Computed values

Compound & Space group & Case & Method & Remark & Result \\
\hline
monoclinic RuNiS4 & P21/c & S interstitial & DFT-r2SCAN & - & binding energy of one added S atom -4.33 eV; volume that one added S atom takes up 23.4 Å³; change of the cell's net moment with one S atom added 0.00 μB \\
L12 MnNi3 & Pm-3m & interstitial S & DFT-r2SCAN & - & binding energy of one added S atom -0.96 eV; volume that one added S atom takes up 17.7 Å³; change of the cell's net moment with one S atom added 0.38 μB \\
low-temperature Ru2Ge3 & - & interstitial S & DFT-r2SCAN & - & binding energy of one added S atom -3.55 eV; volume that one added S atom takes up 21.5 Å³; change of the cell's net moment with one S atom added 0.00 μB \\
In7AlP8 & F-43m & interstitial S & r2SCAN+rVV10 & - & binding energy of one added S atom -0.65 eV; volume that one added S atom takes up 21.5 Å³; change of the cell's net moment with one S atom added 0.00 μB \\
monoclinic Zr2Y2N3 & C2/m & interstitial S & DFT-r2SCAN & - & binding energy of one added S atom 2.63 eV; volume that one added S atom takes up 8.3 Å³; change of the cell's net moment with one S atom added 0.00 μB \\
cubic Ga2V3C & P4132 & interstitial S & DFT-r2SCAN & with one C atom pushed out of its site, with the framework broken & binding energy of one added S atom -3.86 eV \\
Zr3PbO & Cmcm & interstitial S & DFT-r2SCAN & with one O atom pushed out of its site, with the framework broken & binding energy of one added S atom 1.58 eV \\
orthorhombic Zr2MgN3 & Pnma & interstitial S & DFT-r2SCAN & with one N atom pushed out of its site, with the framework broken & binding energy of one added S atom -3.68 eV \\
cubic SnGaCo & F-43m & interstitial S & DFT-r2SCAN & - & binding energy of one added S atom -1.44 eV; volume that one added S atom takes up 20.0 Å³; change of the cell's net moment with one S atom added 0.00 μB \\
cubic Al2Nb3C & P4132 & interstitial S & DFT-r2SCAN & with one C atom pushed out of its site & binding energy of one added S atom -3.18 eV; volume that one added S atom takes up 18.1 Å³ \\
Ti8GeSi7 & P-1 & interstitial S & DFT-r2SCAN & - & binding energy of one added S atom -2.65 eV; volume that one added S atom takes up 18.5 Å³; change of the cell's net moment with one S atom added 0.00 μB \\
Nb3AlC2 & P63/mmc & interstitial S & DFT-r2SCAN & - & binding energy of one added S atom -0.96 eV; volume that one added S atom takes up 15.6 Å³; change of the cell's net moment with one S atom added 0.00 μB \\